DFT results

Formula	Case	Theory	Remark	Result
am-SiO2 with a surface OH concentration of 4.1 per nm²	C atom (in C7H18NSi, which has no bond to the surface; bonded to 2 H, N and C; one of 2 alike) of reacted trimethyl(pyrrolidino)silane (turned into C7H18NSi (with H from the slab, with no bond to the surface)), at a coverage of 0.69/nm²	r2SCAN ΔSCF on r2SCAN+rVV10 geometries	its lab check passed, but had no case like this; one small patch, and a learned potential made the glass; the surface is metastable, as it has a lower form; other products may be lower	core-level C 1s binding energy (from the vacuum level of the adsorbate-free surface, calibrated to one measured line) 291.71 eV
1 ML H(fcc)/Ru(0001)	C atom (in C4H9O; bonded to 3 H and C) of reacted butanal (turned into C4H9O (with H from the slab, on Ru)), at a coverage of 0.99/nm²	PBEsol ΔSCF on r2SCAN+rVV10 geometries	its lab check passed, but had no case like this; other products may be lower; the hole is probably overscreened in this small cell	core-level C 1s binding energy (from the Fermi level, calibrated to one measured line) 284.76 eV